Within PBEsol, Pd2SrAs2 [Fmmm] is found to have a density of states within about 0.4 eV of the Fermi level of 0.421 states/eV per atom, a shear modulus (Hill average) of 37.05 GPa, a Young's modulus (Hill average) of 98.03 GPa, a Poisson's ratio (Hill average) of 0.323, a longitudinal speed of sound in a polycrystal of 4.290 km/s and a transverse speed of sound in a polycrystal of 2.194 km/s.

Within PBEsol, NbW2Mo9 [Immm] (-0.75% biaxial strain in the (010) plane) is found to have a density of states within about 0.4 eV of the Fermi level of 0.577 states/eV per atom, an energy relative to the unstrained cell of 2.609 meV/atom and a mean in-plane stress, positive in tension of -3.531 GPa.

Within mBEEF, Pt6TiSi4 [P-6m2] is found to have a density of states within about 0.4 eV of the Fermi level of 0.425 states/eV per atom.

Within HSE06, Pt2Au [C2/m] (lattice fixed to that of AuCu2) is found to have a density of states within about 0.4 eV of the Fermi level of 0.856 states/eV per atom.

Within LDA, Pd2ZnSi2 [C2/m] is found to have a density of states within about 0.4 eV of the Fermi level of 0.309 states/eV per atom.

Zn3Ag3Pd2CoSc3 [Imm2] was studied in HSE12s, where its density of states within about 0.4 eV of the Fermi level equals 0.438 states/eV per atom, its spin polarisation near the Fermi level equals 0.92 %, its largest spin moment on one atom equals 2.011 μB and its energy of mixing from ScPdAgZn and ScCoAgZn in the F-43m structure equals -2.025 meV/atom.

Within PBEsol, Al2RhRu2Ti [P2/m] is found to have a density of states within about 0.4 eV of the Fermi level of 0.453 states/eV per atom.

Within LDA, Zn6Ni3RhCo2 [Immm] is found to have a density of states within about 0.4 eV of the Fermi level of 0.742 states/eV per atom.

Pt4W [I4/m] was studied in r2SCAN, where its density of states within about 0.4 eV of the Fermi level equals 0.778 states/eV per atom and its highest zone-centre vibration of the computed cell equals 175.7 cm⁻¹.

Within N12, Co3ScLu2C6 [C2] is found to have a density of states within about 0.4 eV of the Fermi level of 0.401 states/eV per atom and an energy of mixing from ScCoC2 and LuCoC2 in the Amm2 structure of 8.517 meV/atom.

TaW3Si8 [P4/mmm] was studied in AM05, where its density of states within about 0.4 eV of the Fermi level equals 0.183 states/eV per atom.

Within r2SCAN+SOC, Cu2AgLi2 [I4/mmm] is found to have a density of states within about 0.4 eV of the Fermi level of 0.278 states/eV per atom.

Ta5ZrC6 [P-3m1] was studied in rSCAN, where its density of states within about 0.4 eV of the Fermi level equals 0.285 states/eV per atom.

Within r2SCAN, Sc6IrRuPt4 [C2/m] (remark: doubtful: the cells may differ in a second way, such as a distortion that only some of them made, so their differences needn't come from the stated change) is found to have a density of states within about 0.4 eV of the Fermi level of 0.523 states/eV per atom and an energy of mixing from Sc3RuPt2 and Sc3IrPt2 in the P-3m1 structure of 0.979 meV/atom.

Within rev-vdW-DF2, Ni4Sr3BaSi4 [I4mm] is found to have a density of states within about 0.4 eV of the Fermi level of 0.672 states/eV per atom.

Within optB86b-vdW, Mn4Fe [I4/m] is found to have a density of states within about 0.4 eV of the Fermi level of 1.272 states/eV per atom and a largest spin moment on one atom of 1.313 μB.

Zn5AlV4 [P1] was studied in r2SCAN, where its density of states within about 0.4 eV of the Fermi level equals 0.552 states/eV per atom, its shear modulus (Hill average) equals 37.27 GPa, its Young's modulus (Hill average) equals 102.5 GPa, its Poisson's ratio (Hill average) equals 0.376, its longitudinal speed of sound in a polycrystal equals 5.267 km/s and its transverse speed of sound in a polycrystal equals 2.350 km/s.

Within PBEsol, NiPt2Rh [P4/mmm] is found to have a density of states within about 0.4 eV of the Fermi level of 1.455 states/eV per atom, a spin polarisation near the Fermi level of -22.84 %, a highest zone-centre vibration of the computed cell of 260.1 cm⁻¹, a largest spin moment on one atom of 0.714 μB and an energy of mixing from Ni3Rh and Pt3Rh in the Pm-3m structure of -44.81 meV/atom.

Mn2BaAs2O [P4/mmm] was studied in LDA, where its density of states within about 0.4 eV of the Fermi level equals 0.663 states/eV per atom and its largest spin moment on one atom equals 3.026 μB.

Al4Sb3N [Cm] was studied in PBEsol, where its density of states within about 0.4 eV of the Fermi level equals 0.232 states/eV per atom.

NbTiN [P4/nmm] was studied in r2SCAN+D3(BJ), where its density of states within about 0.4 eV of the Fermi level equals 0.507 states/eV per atom.

Within LDA, Zr4CN [Cmmm] is found to have a density of states within about 0.4 eV of the Fermi level of 0.632 states/eV per atom.

Sn [Fmmm] was studied in r2SCAN, where its density of states within about 0.4 eV of the Fermi level equals 0.523 states/eV per atom, its highest zone-centre vibration of the computed cell equals 71.65 cm⁻¹, its Drude plasma energy (mean over directions) equals 11.35 eV and its resistivity times mean free path, ρλ (mean over directions) equals 6.226 10⁻¹⁶ Ω m².

Within rSCAN, HfZr2ScGa4Sb4 [Imm2] is found to have a density of states within about 0.4 eV of the Fermi level of 0.551 states/eV per atom.

Zn4NiCuPd6 [I4/mmm] was studied in LDA, where its density of states within about 0.4 eV of the Fermi level equals 0.587 states/eV per atom.

MgPt2La2 [C2/m] was studied in HSE06, where its density of states within about 0.4 eV of the Fermi level equals 0.524 states/eV per atom.

Co2MnS4 [P-1] was studied in PBEsol (remark: not the ground state), where its density of states within about 0.4 eV of the Fermi level equals 0.653 states/eV per atom, its spin polarisation near the Fermi level equals -0.43 % and its largest spin moment on one atom equals 1.560 μB.

MgSr3O [Pm-3m] was studied in LDA, where its density of states within about 0.4 eV of the Fermi level equals 0.727 states/eV per atom and its highest zone-centre vibration of the computed cell equals 204.4 cm⁻¹.

Within HSE06, AlTaIn2B8 [P6/mmm] is found to have a density of states within about 0.4 eV of the Fermi level of 0.227 states/eV per atom.

Within PBEsol, WTiAl10 [P312] is found to have a density of states within about 0.4 eV of the Fermi level of 0.514 states/eV per atom, a shear modulus (Hill average) of 71.29 GPa, a Young's modulus (Hill average) of 177.0 GPa, an elastic constant C11 of 194.2 GPa, an elastic constant C12 of 79.17 GPa and an elastic constant C13 of 63.27 GPa.

SnPbIn2Rb2 [P4mm] was studied in MS-PBEl (remark: doubtful), where its density of states within about 0.4 eV of the Fermi level equals 0.289 states/eV per atom.

Within PBEsol, Zr6AlGa2N3 [C2/m] is found to have a density of states within about 0.4 eV of the Fermi level of 0.369 states/eV per atom, a shear modulus (Hill average) of 82.34 GPa, a Young's modulus (Hill average) of 208.9 GPa, a highest zone-centre vibration of the computed cell of 528.5 cm⁻¹, an energy of mixing from Zr2GaN and Zr2AlN in the R-3m structure of 3.349 meV/atom and a Poisson's ratio (Hill average) of 0.268.